DFT results

trigonal ScCuSe2 (P3m1), temperature: 300 by r²SCAN => r2SCAN Boltzmann-transport lattice thermal conductivity κ_l along the best-conducting direction at 300 K 3.78 W/(m·K), r2SCAN-BTE orientationally averaged lattice thermal conductivity at 300 K in the isotopically pure limit 3.46 W/(m·K), proportion of the scattering of heat-conducting phonons due to four-phonon processes at 300 K with the r²SCAN meta-GGA 12 %, phonon MFP at 50% of cumulative κ_L at 300 K from the Boltzmann transport equation with r2SCAN 56.9 nm, r2SCAN-BTE κ_l ∥ a at 300 K 3.78 W/(m·K), b-axis lattice thermal conductivity at 300 K from the Boltzmann transport equation with r2SCAN 3.78 W/(m·K)
Mg3VS4 (P-6m2) by HSE06 => calculated band gap 3.09 eV
C15 PrFe2 (Fd-3m) by PBEsol => average transport spin polarization P (phonon scattering only) 42 %, largest phonon-limited transport spin polarisation along any direction 42 %, magnitude of the mean phonon-limited current spin polarization 42 %, lowest principal resistivity ρ_min at 300 K (phonon scattering only) 39.52 micro-ohm cm
hexagonal FGaT (Fe3GaTe2) (P63/mmc) by PBEsol => bulk modulus B 50 GPa
RbLi2I2Br (Imm2) by r²SCAN+rVV10 => calculated minimum direct band gap 4.70 eV
rhombohedral Bi2YLi6Sb (R3m) by HSE06+D3 => heat of formation -0.87 eV per atom
NaAuO2 (C2/m), temperature: 300 by Boltzmann equation in PET-MAD, on a structure that the potential relaxed and DFT didn't => isotropic average of the lattice thermal conductivity κ_l at 300 K from MLP-based BTE calculations 15.66 W/(m·K), phonon thermal conductivity in the direction of highest conductivity at 300 K from Boltzmann transport calculations with an ML potential 37.98 W/(m·K), lowest principal lattice thermal conductivity (LTC) at 300 K from a phonon BTE calculation with a machine learning potential (MLP) 3.24 W/(m·K), κ_L,max/κ_L,min at 300 K (MLIP, BTE) 11.73, directionally averaged lattice thermal conductivity κ_L of the isotopically pure crystal at 300 K from the phonon BTE with an ML potential 15.68 W/(m·K), mean relative phonon linewidth at 300 K (BTE, machine-learning potential) 2.84 %
orthorhombic HgBaGeS4 (Ama2) by r²SCAN+rVV10 => volume per atom 26.5 A^3/atom
orthorhombic Cu4SrBaO8 (Cmmm) by HSE06 => calculated minimum direct band gap 2.99 eV, crystal density 4.82 g/cm³, ΔE vs. competing phases 13 meV/atom
monoclinic Bi4As4O11S (Pc) by r²SCAN => optical dielectric constant calculated with r2SCAN 5.41
cubic Au3PtSc4 (Im-3m) by revTPSS => heat of formation -0.86 eV per atom
tetragonal ordered In0.2Al0.8As(001) surface (I-4m2) by r²SCAN+rVV10 => E_surf 1.04 J m-2
hexagonal BeTaB (P63/mmc) by r²SCAN => heat of formation -0.71 eV per atom
triclinic HgSrB2O5 (P-1) by HSE06, on the structure from r²SCAN, of the electrons alone, at long wavelengths => HSE06 birefringence 0.197, HSE06 refractive index 1.716
rhombohedral Fe14MnTi6Si7 (R-3) by r²SCAN => heat of formation -0.46 eV per atom
orthorhombic RuGd3O7 (Cmc21) by Boltzmann equation in r²SCAN (remark: without scattering by spins) => BTE-calculated mean phonon thermal conductivity κ_ph at 300 K using the r²SCAN functional 2.05 W/(m·K)